Within r²SCAN, the Mg-vacancy pair (Mg_Si–V_O) in quartz (SiO2) (space group P3221) (charge-state-specific ground-state geometry) (remark: not checked against measurements) is found to have a minimum principal component of the elastic dipole tensor for q = 0 (positive = expansive) of -5.8 eV, an intermediate eigenvalue of the elastic dipole tensor in charge state 0 (positive for lattice expansion) of 3.4 eV and a P_1 in the 0 charge state (elastic dipole principal values ordered P_1 ≥ P_2 ≥ P_3, positive for dilatation of the crystal) of 8.3 eV. an isolated pair of neutral Se atoms (lowest electronic state found, spin-unrestricted) was studied in scalar-relativistic r2SCAN, where its excess of α over β electrons at an interatomic distance of 0.6 Å equals 4, its excess of α over β electrons at an interatomic distance of 0.7 Å equals 2, its excess of α over β electrons at an interatomic distance of 0.8 Å equals 2, its excess of α over β electrons at an interatomic distance of 0.9 Å equals 2, its excess of α over β electrons at an interatomic distance of 1 Å equals 2 and its excess of α over β electrons at an interatomic distance of 1.1 Å equals 2. Within PBEsol, wurtzite-type GaN with magnesium substituted on 16.7% and silicon on 16.7% of the cation sites (fully relaxed, single Ga32Mg8Si8N48 SQS) (remark: not checked against measurements) is found to have a static dielectric constant perpendicular to c at fixed strain of 10.07 and a static dielectric constant along c at fixed strain of 11.14. Within B2GP-PLYP-D3(BJ)//ωB97X-D3(BJ), gaseous WF (name: tungsten monofluoride) (remark: not checked against measurements; includes a large, rough spin-orbit shift) is found to have a first vertical ionization energy of 8.14 eV and an IP_ad of 7.93 eV. Within LAK on r2SCAN geometries, a Zn atom (bonded to 4 O; 2.65 Å from the defect) at interstitial H (charge +1; as a hydroxyl; nearest metals Ga at 2.5 Å, Zn at 2.7 Å, Zn at 2.7 Å, In at 2.8 Å and Zn at 2.8 Å) in amorphous InGaZnO4 generated with a cooling rate of 3 K/ps (remark: such values missed their lab check; a learned potential made the glass) is found to have an electric quadrupole interaction constant C_Q(⁶⁷Zn) of -24.4 MHz. Within r2SCAN+rVV10, the reaction [C6H5N]H* + Hf(NO3)4 → [C6H5N]Hf(NO3)3* + HNO3 at a full inhibitor layer of aniline (bound by aniline → C6H6N* + ½ H2; 5.4 per nm²) on Cu (111), bare (A = 1.48 nm² per cell) (remark: not checked against measurements; a lower path may exist; from a constrained structure, not a true saddle) is found to have a TS energy relative to separated reactants of 7.24 eV and an activation barrier from the adsorbed state of 7.73 eV. Within r2SCAN+rVV10, butylphosphonic acid adsorbed on Ru (0001), bare (A = 1.01 nm² per cell) is found to have a shortest O–Ru distance between the molecule and the surface (O in the molecule, Ru in the surface) of 2.14 Å and a Bader net charge of the adsorbate of -0.06 e. the aqueous cleavage of the Si-H bond of Si(SiH3)(OH)2-H (a cluster model of silicon) by OH⁻ (3 further explicit waters, etchant at 1 mol/L, associative path) was studied in PBE0-D3(BJ)/SMD//B3LYP-D4 (remark: this method missed its lab check), where its ΔG_PC relative to isolated reactants (T = 25 °C) equals -94.5 kJ/mol. Within r2SCAN with semicore states, an O atom (bonded to 1 Ga and 2 Zn at 1.83 to 1.93 Å) in amorphous Ga-Zn mixed oxide with a molar Ga-to-Zn ratio of 1:2 (sample 1, generated by quenching, no defect introduced) (remark: such values missed their lab check; a learned potential made the glass) is found to have an oxygen-17 quadrupolar coupling C_Q of 4.78 MHz. Within HSE06, Al-site Sb (Sb_Al) in wurtzite AlN (space group P63mc) (defect charge of -2) (remark: from a small supercell, whose images affect the defect strongly) is found to have a smallest eigenvalue of the on-site force-constant matrix of Sb of 15.1 eV/Å², a middle eigenvalue of the on-site force-constant matrix of Sb of 15.8 eV/Å² and an on-site force constant of Sb along the stiffest direction of 16.3 eV/Å². Zn on Al's site in Al7BN8 (space group Cm) (an ordered alloy, on the 4b site with 4 N neighbours at a mean 1.90 Å) was studied in DD-RSH-CAM, where its d_NN(Zn–N) at q = -3 equals 1.97 Å and its off-centre displacement of the Zn atom at charge -3 equals 0.04 Å. a single N atom adsorbed on the pristine β-Mo2N(001) surface was studied in transition-state theory on RPBE with rev-vdW-DF2's prefactor (remark: the same calculation in r2SCAN+rVV10 missed its lab check on barriers), where its hopping rate per path in the easiest direction at 25 °C equals 8.4e-07 s⁻¹, its hopping rate per path in the easiest direction at 100 °C equals 0.0059 s⁻¹, its hopping rate per path in the easiest direction at 250 °C equals 140 s⁻¹ and its hopping rate per path in the easiest direction at 400 °C equals 36000 s⁻¹. Within rev-vdW-DF2 on r2SCAN+rVV10 geometries, a single CH4 molecule on freestanding graphene with a pore formed by removing two fused rings (ten carbons) and capping each of the 8 edge atoms with one H (remark: r2SCAN+rVV10 missed its lab check on the few such cases measured; partly strain, at r2SCAN+rVV10's lattice constant) is found to have a permeation transition-state energy relative to the gas phase of 0.36 eV and a diffusion barrier through the sheet, starting from the physisorption site of 0.49 eV. O-site C (C_O) in HfZrO4 (space group Pc) (ferroelectric orthorhombic phase with alternating (001) planes of Hf and Zr, q = -2, at the O site neighboring 2 Hf at 2.12–2.24 Å and 2 Zr at 2.15–2.26 Å) was studied in r²SCAN (remark: such values missed their lab check, which had only other elements; the frozen core may make Hf's shifts 10 to 20% too large), where its initial-state Hf 4f core-level binding-energy shift relative to the perfect crystal (single atom 2.1 Å from the defect center, lower value of the 2 inequivalent sites at that distance) equals -0.94 eV and its initial-state ΔE_B(Hf 4f) w.r.t. perfect crystal (one atom at r = 2.1 Å from defect center, higher-valued of 2 site types at this r) equals -0.82 eV. V_O–2F complex near the interface of a-HfO2 on a-InGa3Zn2O8 (in the amorphous InGa3Zn2O8, 2.5 Å away from interface 1) was studied in r²SCAN (remark: one site in one model; shallow levels aren't counted), where its stable charge state q for any E_F in the a-InGa3Zn2O8 gap equals 0.00 e. Within ωB97M-V//ωB97X-D3(BJ), the gas-phase dissociation IrCp(NH3)⁺ → Ir(NH3) + Cp⁺ (remark: not checked against measurements) is found to have a 0 K dissociation energy of 6.18 eV.